Simulation summary

Within optB86b-vdW on r2SCAN geometries, Co migration by the vacancy mechanism in HfC (Fm-3m) (on Hf's site, paired with a vacancy of Hf) is found to have a magnetic moment of Co (at the transition state) of 0.27 μB.